formula & space group & system & method & remark & result \\
\hline
isolated neutral K–Sc atom pair & - & lowest state found, impact parameter b = 0, vs. E_cm & scalar-relativistic PBE0 & not checked against measurements & r_min(E = 1000 eV) 0.4766 angstrom; r_min(E = 3000 eV) 0.3117 angstrom \\
gaseous MoF(OH)⁺ & - & quartet, cation of: fluoro(hydroxo)molybdenum & PBE0-D3(BJ)//ωB97X-D3(BJ) & the doublet is spin-contaminated, so the true gap may differ much & ΔE_elec (doublet − quartet) 0.48 eV \\
amorphous InGaZnO_x (In/Ga/Zn molar ratio 4/2/3) & - & Zn atom (bonded to 4 O; 2.33 Å from the defect) at an O vacancy holding one H (charge -1; as H on metal; the missing O was bonded to 1 In, 1 Ga and 2 Zn; nearest metals In at 1.4 Å, In at 2.1 Å, In at 2.1 Å, Zn at 3.0 Å and Ga at 3.4 Å) & DFT-r2SCAN & not checked against measurements; a learned potential made the glass; metals trap two of the electrons, and in HSE06 such forms are almost never as stable as charge +1; without the cell's charged background, about 0.2 eV higher per unit of positive charge; with the core hole its sign may differ & Zn 1s binding energy shift without final-state effects, relative to the Zn average in the defect-free film 0.03 eV; initial-state chemical shift of the Zn 1s XPS binding energy from the same atom's defect-free value 0.13 eV \\
HfZrO4 & Pc & Ge on Hf's site, polar orthorhombic phase, Hf and Zr in alternate (001) planes, charge -1, spin 1/2, about C1 symmetry, nucleus: O with 1 Hf at 2.09 Å, 2 Zr at 2.10 to 2.22 Å and 1 Ge at 2.39 Å, 2.39 Å from the atom with the most spin & r2SCAN on HSE06 geometries & this charge is never the stable one & e²qQ/h for ¹⁷O -0.96 MHz; net spin within the atom's Voronoi cell 0.045 electrons \\